DFT (r2SCAN) run on Sr4Ni2Pt6Si7Ge (I-42m, tetragonal) finished: density of states within about 0.4 eV of the Fermi energy = 0.492 states/eV per atom, ΔE_mix vs. P-4m2 Sr2NiPt3Si4 and P-4m2 Sr2NiPt3Ge4 = 3.561 meV atom⁻¹
DFT-LDA run on Zr3S2Se4, S_Se^0 center (site 2 of 2) in a sheet, 27 atoms per supercell finished: calculated widest DOS gap near the Fermi level E_F = 0.639 eV, calculated highest occupied to lowest unoccupied eigenvalue gap = 0.639 eV
HSE12s run on LaRh2Si2N (I4/mmm, tetragonal), (100)-oriented surface, 4.0 Å slab finished: density of states within about 0.2 eV of the Fermi energy = 0.454 states/eV per atom
BLYP+SOC run on CrFe2Rh (I4/mmm, tetragonal), (100)-oriented surface, 3.6 Å slab finished: density of states within about 0.2 eV of the Fermi energy = 1.662 states/eV per atom, maximum local spin moment = 2.025 μ_B, maximum absolute local orbital moment = 0.037 μ_B
hybrid DFT (HSE06) run on IrAl3 (Cmcm, orthorhombic), (001)-oriented surface, 12.7 Å slab finished: density of states within about 0.2 eV of the Fermi energy = 0.282 states/eV per atom
DFT (r2SCAN) run on ScAl2Si2 (P-3m1, trigonal) finished: a-axis lattice constant = 4.118 Å, lattice constant c = 6.279 Å, theoretical density = 2.792 g cm⁻³, ⟨d_NN⟩ = 2.542 Å, smallest interatomic separation = 2.468 Å
DFT (PBEsol) run on HfGeTe, thin (100)-oriented layer, thickness of about 10 Å, with substitution of the outermost Ge by Sn finished: ⟨d_NN⟩ = 2.843 Å, thickness t measured between outermost atomic centres = 8.212 Å, substituent–host nearest-neighbor distance in the film = 2.886 Å
DFT (PBEsol) run on BaYAg2 (P4/mmm, tetragonal) finished: mean atomic volume = 26.9 Å³/atom